First-principles data

r²SCAN on HSE06 geometries predicts that La on Zr's site next to Ta on Zr's site in monoclinic ZrO2 (P21/c) (charge +1, spin 1/2, about C1 symmetry, nucleus: Zr with 7 O at 2.03 to 2.27 Å, 2.27 Å from the atom with the most spin) (remark: not checked against measurements; a lower, rearranged state exists) has a C$_Q$(⁹¹Zr) of -22.5 MHz. DFT (PBEsol) predicts that the band of the C-H stretch of CH bonded to two C and Ru (7 modes per cell) at the reacting site after the step RuCp2 → C10H9Ru* + H* (RuCp2 dissociates at a C-H bond of a ring) on Ru(0001) (clean) (lateral cell size 1.0 nm²) (remark: the product may have lower forms) has a mean length of the bonds involved in the stretch of 1.091 Å. LAK on r²SCAN geometries gives a Ga atom (bonded to 5 O; 2.79 Å from the defect) at interstitial H (charge +1; as a hydroxyl; nearest metals Ga at 2.4 Å, Ga at 2.5 Å, Ga at 2.8 Å, Ga at 3.0 Å and Ga at 3.1 Å) in amorphous Ga$_2$O$_3$ (a-Ga$_2$O$_3$) (remark: such values missed their lab check; a learned potential made the glass; includes a lasting rearrangement of the glass) a ⁷¹Ga quadrupolar coupling constant C_Q of -16.2 MHz. r²SCAN with a full core hole gives an O atom (neighbours Zn at 1.89 Å (which has 4 O), Zn at 1.95 Å (4 O), Zn at 1.98 Å (4 O), Zn at 2.05 Å (4 O); 3.9 Å from the defect) at an O vacancy (charge +2; the missing O was bonded to 2 In and 2 Zn; nearest metals In at 2.2 Å, Zn at 2.2 Å, In at 2.4 Å, Zn at 2.5 Å and Zn at 3.2 Å) in a-InZnO (In:Zn = 1:5) (remark: such values missed their lab check; a learned potential made the glass; the structure isn't a minimum in HSE06) a chemical shift of the O K absorption edge onset vs. the same atom with the defect absent of 0.39 eV and an O K-edge NEXAFS centroid shift referenced to the same atom without the defect of -0.01 eV. harmonic transition-state theory on rev-vdW-DF2 predicts that the elementary step CH$_3$CH$_2$CH$_2$* → CH$_3$CH$_2$CH* + H* on the Si-terminated ZrSi$_2$(021) surface, axes c < a < b (remark: this method missed its lab check on barriers) has a log10 of the forward rate constant in s⁻¹ at 200 °C of 3.6, a log10 of the forward rate constant in s⁻¹ at 300 °C of 5.3, a log10 of the forward rate constant in s⁻¹ at 400 °C of 6.4 and a log10(k$_{rev}$/s⁻¹) at 300 °C, per site at unit coverages of 6.9. TASK on r²SCAN geometries gives Hf-doped MgZnO$_2$ (Pmc2₁), 6.25% Hf_Mg, 1.3×10²¹ cm⁻³ (ordered alloy, neutral dopants in a periodic supercell, undoped r2SCAN lattice parameters, without SOC) (remark: the same calculation in HSE06 missed its lab check) a rigid-band optical effective mass of the undoped host along the a axis at the same electron density of 0.585 mₑ, a m$_{opt}$,b of the pristine host under rigid-band electron doping to the same carrier concentration of 0.621 mₑ and a c-axis electron conductivity mass of the pristine host under equivalent rigid-band n-type doping of 0.593 mₑ. HSE06 hybrid DFT predicts that monoclinic (P21/c) HfO2 with S on 3.12% of the anion sites (stress-free, Hf32O62S2 cell) (remark: not checked against measurements) has a calculated band-gap energy (counting any defect levels) of 4.08 eV. HSE06 hybrid DFT gives a C dangling bond with three Si neighbors and an added S atom near the polar 4H-SiC/SiO$_2$ interface (1.0 Å deep in 4H-SiC, interface 2, C-face (000-1) 4H-SiC/SiO$_2$) (remark: one site in one model; this method missed its lab check) a 33S isotropic hyperfine interaction at the main spin-bearing atom, charge state +1 of 17.7 MHz. r2SCAN meta-GGA gives brittle cleavage along a (111) sheet of Bi solutes occupying Cu lattice sites in Cu (Fm-3m, cubic) (Γ_Bi = 9.04 nm⁻² (1 per 2 primitive 2D cells), cell charge q = 0, cleaved between atomic planes spaced by 2.06 Å) (remark: not checked against measurements; the guests by themselves already part the crystal) a change in the work of rigid separation from the pure host value, per bismuth atom of -1.51 eV, a critical cleavage stress σ$_c$ for rigid separation of 6.08 GPa and a relative change in cohesive strength (peak traction) vs. the pure crystal of -72.6 %. HISS predicts that the Be–H complex (Be$_{C}$–H$_{i}$) in diamond (C) (spin magnetic moments of 1 and 0 μB in charge states 0 and -1, respectively) (remark: this method missed its lab check) has a (0/-1) thermodynamic transition level above the valence band edge of 1.04 eV and a (0/-1) thermodynamic transition level below the conduction band edge of 4.98 eV. harmonic transition-state theory on r²SCAN+rVV10//rev-vdW-DF2 predicts that the reaction IrCp(CO)2* → Ir(cyclo[CCHCHCHCH])(CO)2* + H* on Ir(111) precovered with 3.7 NH per nm² (simulation cell of 1.61 nm² in the surface plane) (remark: the same calculation in rev-vdW-DF2 missed its lab check on clean surfaces' barriers; an adsorbate's ring lies on the surface, and has nearly left its metal; the layer has a lower arrangement that the search missed; the layer rearranges into a higher form than its reference, and a lower one may exist; the search may have missed a lower arrangement of the layer; may be too fast, as any rise to the separated fragments isn't counted) has a log10 of the forward rate constant in s⁻¹ at 200 °C of 6.0, a log10 of the forward rate constant in s⁻¹ at 300 °C of 7.3 and a log10 of the forward rate constant in s⁻¹ at 400 °C of 8.2. LAK on r²SCAN geometries predicts that an O atom (bonded to 1 In, 1 Ga and 1 Zn; to 2 In, 1 Ga and 1 Zn without the defect; 3.61 Å from the defect) at interstitial H (charge -1; as a hydroxyl; nearest metals In at 2.6 Å, Ga at 2.8 Å, In at 2.9 Å, Ga at 3.0 Å and In at 3.1 Å) in amorphous In-Ga-Zn-O (In:Ga:Zn = 2:3:1) (remark: such values missed their lab check; a learned potential made the glass; metals trap two of the electrons, and in HSE06 such forms are almost never as stable as charge +1; includes a lasting rearrangement of the glass) has a ¹⁷O NMR quadrupolar coupling parameter C_Q of 4.17 MHz.